Calculated properties

1. Nb3B4(001)/PdCoO2(01-15): r2SCAN+rVV10 work per unit area to separate the interface into two free surfaces 4.09 J m⁻², minimum atom–atom distance between film and substrate 2.13 Å, contact potential difference (CPD) -0.09 eV
2. SrVO3 on 3C-SiC(110): r2SCAN with HSE06 band edges (remark: this method failed its lab check) Schottky barrier to the conduction band 0.48 eV, Schottky barrier to the valence band 1.74 eV